First-principles data

## TaRuN (tantalum ruthenium nitride) (space group P4/nmm), neutral nitrogen vacancy (V_{N}), 24 atoms per supercell, pure elements as reference
PET-MAD-S 1.6 (machine-learned potential) results
E_form: 2.02 eV

## K3NbO8 (potassium niobium oxide) (space group I-42m), neutral potassium vacancy (V_{K}) (12-fold site), 24 atoms per supercell, pure elements as reference
DFT (PBEsol) results
E_form: 3.95 eV

## PdAu2 (space group I4/mmm), neutral Au vacancy, 27-atom cell, Au-rich
PET-OMat-S (machine-learned potential) results
E_form: 1.00 eV

## ZrSi2-type HfSi2, neutral interstitial oxygen atom (O_{i}), 30-site supercell, μ_Hf at the Hf-rich limit
MACE-MPA-0 (machine-learned potential) results
E_form: -1.28 eV

## rock-salt ZnO (space group Fm-3m), neutral oxygen vacancy (V_{O}), 32-site supercell, μ_Zn at the Zn-rich limit
PET-OMat-S+D3(BJ) (machine-learned potential) results
E_form: 1.57 eV

## TaNbC2 (tantalum niobium carbide) (space group P3m1), neutral tantalum vacancy (V_{Ta}), 36 atoms per supercell, pure elements as reference
DFT (PBEsol) results
E_form: 4.51 eV

## alumotantite (AlTaO4), neutral antisite tantalum on the aluminum sublattice (Ta_{Al}), 48 atoms per supercell, pure elements as reference
r2SCAN meta-GGA results
remark: doubtful
E_form: 3.77 eV

## SnSi5C6 (space group Cm), neutral carbon vacancy (V_{C}) (site 1 of 6), 36 atoms per supercell, pure elements as reference
DFT (PBEsol) results
E_form: 1.49 eV

## Al2NP (space group P3m1), neutral P interstitial, under -2% of biaxial strain in the (0001) plane (on the ordered crystal's own axes), 36-atom cell, from the pure elements
DFT (PBEsol) results
E_form: 1.73 eV

## In4TeSeS2 (space group P3m1), neutral Te vacancy, 32-atom cell, from the pure elements
r2SCAN+rVV10 results
E_form: 1.59 eV

## intermetallic AuCdSn2 (space group P-3m1), neutral antisite gold on the tin sublattice (Au_{Sn}), 36 atoms per supercell, pure elements as reference
DFT (PBEsol) results
E_form: 0.29 eV

## WMoN2 (tungsten molybdenum nitride) (space group P63/mmc), neutral interstitial oxygen atom (O_{i}), 32 atoms per supercell, pure elements as reference
DFT (PBEsol) results
E_form: 2.74 eV

## Ba3TiFe2O9 (barium titanium iron oxide) (space group P-3m1), neutral iron vacancy (V_{Fe}) (site 3 of 3), 30 atoms per supercell, pure elements as reference
DFT (PBEsol) results
E_form: 4.18 eV

## Ba2ZrTiO6 (barium zirconium titanium oxide) (space group Fm-3m), neutral barium vacancy (V_{Ba}), 40 atoms per supercell, pure elements as reference
DFT (PBEsol) results
E_form: 8.87 eV

## Cd2ZnSe2Te (space group Cm), neutral selenium vacancy (V_{Se}) (next to 1 Cd and 3 Zn), 36 atoms per supercell, pure elements as reference
DFT (PBE) results
remark: doubtful: it includes the strain energy of another functional's geometry
E_form: 2.47 eV

## HfTi2GeO8 (space group Pmmm), neutral titanium vacancy (V_{Ti}) (site 2 of 2), 36 atoms per supercell, pure elements as reference
MACE-MPA-0 (machine-learned potential) results
E_form: 14.06 eV

## Nb2WVO8 (niobium tungsten vanadium oxide) (space group Cmm2), neutral oxygen vacancy (Vac_{O}) (site 4 of 4), 24 atoms per supercell, pure elements as reference
DFT (PBEsol) results
remark: not the ground state
E_form: 5.89 eV

## Pb3Si2C3, neutral C vacancy (site 1 of 3) in a sheet, 32-atom cell, from the pure elements
PET-MAD-S 1.6 (machine-learned potential) results
E_form: -2.39 eV

## Pb2SnTiO6 (space group R3m), neutral Pb vacancy (site 2 of 2), 30-atom cell, from the pure elements
rVV10 results
remark: doubtful: it includes the strain energy of another functional's geometry
E_form: 4.77 eV

## TiPdSi2 (titanium palladium silicide) (space group Pmc21), neutral titanium vacancy (V_{Ti}), 32 atoms per supercell, pure elements as reference
DFT (PBE) results
remark: doubtful: it includes the strain energy of another functional's geometry
E_form: 1.36 eV

## Cs3P2Cl9 (space group P-3m1), neutral P vacancy, 28-atom cell, from the pure elements
r2SCAN+rVV10 results
remark: doubtful: it includes the strain energy of another functional's geometry
E_form: 3.01 eV

## ZrPtSSe3 (space group P3m1), neutral zirconium vacancy (V_{Zr}), 24 atoms per supercell, pure elements as reference
SCAN results
remark: doubtful: it includes the strain energy of another functional's geometry
E_form: 7.57 eV

## Y2TaNbO8 (yttrium tantalum niobium oxide) (space group C2), neutral yttrium vacancy (V_{Y}) (site 2 of 2), 24 atoms per supercell, pure elements as reference
DFT (PBEsol) results
E_form: 14.93 eV

## TiNiGe (space group Pnma), neutral Ti-on-Ge antisite, 24-atom cell, from the pure elements
DFT (PBEsol) results
E_form: 2.93 eV